formula & space group & case & method & mean distance to the nearest neighbour [Å] & distance between the film's outermost nuclei [Å] & shortest distance between two atoms [Å] \\
\hline
Hf6PtTe2 & P-62m & (10-10) surface, 6.6 Å film & DFT (r2SCAN) & 2.830 & 4.704 & 2.625 \\